At the PBEsol (partly with r2SCAN force constants) + T-matrix and Boltzmann transport level, an erbium substitutional on gallium (Er_Ga) in zinc-blende GaSb [F-43m, No. 216] (1×10²⁰ cm⁻³ neutral defects, erbium relaxed off-site into a vacancy–interstitial-like configuration) (remark: the same calculation in r2SCAN missed its lab check; from a small supercell, whose images affect the defect strongly; the host's gap nearly or wholly closes in this functional) shows a mean phonon-defect scattering rate from the force-constant change alone (0.5 THz) of 0.38 ns⁻¹, a mean phonon-defect scattering rate from the force-constant change alone (1 THz) of 36 ns⁻¹, a mean phonon-defect scattering rate from the force-constant change alone (1.5 THz) of 82 ns⁻¹, a mean phonon-defect scattering rate from the force-constant change alone (2 THz) of 120 ns⁻¹ and a mean phonon-defect scattering rate from the force-constant change alone (3 THz) of 170 ns⁻¹.
At the PBEsol (partly with r2SCAN force constants) + T-matrix and Boltzmann transport level, Ni on Si's site in 4H-SiC [P63mc] (4H polytype, hexagonal (h) Si site, charge -2, 2 unpaired electrons, no free-carrier scattering, 1e20 defects/cm³) (remark: the same calculation in r2SCAN missed its lab check on dopants that give free carriers; the defect's scattering is probably a little low; leaves out scattering by the defect's spin or reorientation; from a small supercell, whose images affect the defect strongly; the force constants are rough; sensitive to a small gap between the defect's levels) shows a mean phonon-defect scattering rate from the force-constant change alone (2 THz) of 670 ns⁻¹, a mean phonon-defect scattering rate from the force-constant change alone (3 THz) of 200 ns⁻¹, a mean phonon-defect scattering rate from the force-constant change alone (4 THz) of 120 ns⁻¹, a mean phonon-defect scattering rate from the force-constant change alone (6 THz) of 180 ns⁻¹, a mean phonon-defect scattering rate from the force-constant change alone (8 THz) of 150 ns⁻¹ and a mean phonon-defect scattering rate from the force-constant change alone (12 THz) of 100 ns⁻¹.
According to r2SCAN + T-matrix and Boltzmann transport, a boron substitutional on indium (B_In) in ZnInGaO4 [R3m, No. 160] (ordered model, defect charge +3, 1 unpaired electron, B relaxed off-centre, carriers not scattering phonons, 1·10²⁰ defects/cm³) (remark: this method missed its lab check on dopants that give free carriers; the defect's scattering is probably a little low; leaves out scattering by the defect's spin or reorientation; the real, disordered material conducts heat much less well) has a mean phonon-defect scattering rate from the force-constant change alone (0.5 THz) of 0.27 ns⁻¹, a mean phonon-defect scattering rate from the force-constant change alone (1 THz) of 4.5 ns⁻¹, a mean phonon-defect scattering rate from the force-constant change alone (1.5 THz) of 23 ns⁻¹, a mean phonon-defect scattering rate from the force-constant change alone (2 THz) of 94 ns⁻¹, a mean phonon-defect scattering rate from the force-constant change alone (3 THz) of 120 ns⁻¹ and a mean phonon-defect scattering rate from the force-constant change alone (4 THz) of 150 ns⁻¹.
According to r2SCAN + T-matrix and Boltzmann transport, a platinum substitutional on zinc (Pt_Zn) in wurtzite ZnO [P63mc, No. 186] (neutral defect with 2 unpaired electrons, Pt moved off its site, 1 × 10²⁰ defects per cm³) (remark: this method missed its lab check; leaves out scattering by the defect's spin or reorientation; the longest shear waves are probably too slow; rough, as an atom is too loosely held to be harmonic) has a mean phonon-defect scattering rate from the force-constant change alone (0.5 THz) of 2.4 ns⁻¹ and a mean phonon-defect scattering rate from the force-constant change alone (1 THz) of 220 ns⁻¹.
According to PBEsol (partly with r2SCAN force constants) + T-matrix and Boltzmann transport, a boron substitutional on selenium (B_Se) in zinc-blende ZnSe (q = -1, S = 2/2, without phonon–carrier scattering, n_def = 1×10²⁰ cm⁻³) (remark: the same calculation in r2SCAN missed its lab check on dopants that give free carriers; the defect's scattering is probably a little low; leaves out scattering by the defect's spin or reorientation; from a small supercell, whose images affect the defect strongly) has a mean phonon-defect scattering rate from the force-constant change alone (0.5 THz) of 0.061 ns⁻¹, a mean phonon-defect scattering rate from the force-constant change alone (1 THz) of 1.6 ns⁻¹, a mean phonon-defect scattering rate from the force-constant change alone (1.5 THz) of 20 ns⁻¹, a mean phonon-defect scattering rate from the force-constant change alone (2 THz) of 42 ns⁻¹ and a mean phonon-defect scattering rate from the force-constant change alone (3 THz) of 29 ns⁻¹.
At the r2SCAN + T-matrix and Boltzmann transport level, an aluminum interstitial (Al_i) in β-Ga2O3 [C2/m, No. 12] (charge state +3, free-carrier scattering neglected, defect concentration 1 × 10²⁰ cm⁻³) (remark: this method missed its lab check on dopants that give free carriers; the defect's scattering is probably a little low; the longest shear waves are probably too slow) shows a mean phonon-defect scattering rate from the force-constant change alone (1 THz) of 1.5 ns⁻¹.
According to PBEsol (partly with r2SCAN force constants) + T-matrix and Boltzmann transport, a molybdenum substitutional on aluminum (Mo_Al) in wurtzite AlN [P63mc, No. 186] (q = -1, S = 4/2, without phonon–carrier scattering, n_def = 1×10²⁰ cm⁻³) (remark: the same calculation in r2SCAN missed its lab check on dopants that give free carriers; the defect's scattering is probably a little low; leaves out scattering by the defect's spin or reorientation; rough, as an atom is too loosely held to be harmonic; rough, as its distortion may be an artifact of one k-point) has a mean phonon-defect scattering rate from the force-constant change alone (2 THz) of 27 ns⁻¹, a mean phonon-defect scattering rate from the force-constant change alone (3 THz) of 29 ns⁻¹, a mean phonon-defect scattering rate from the force-constant change alone (4 THz) of 160 ns⁻¹, a mean phonon-defect scattering rate from the force-constant change alone (6 THz) of 130 ns⁻¹, a mean phonon-defect scattering rate from the force-constant change alone (8 THz) of 120 ns⁻¹ and a mean phonon-defect scattering rate from the force-constant change alone (12 THz) of 110 ns⁻¹.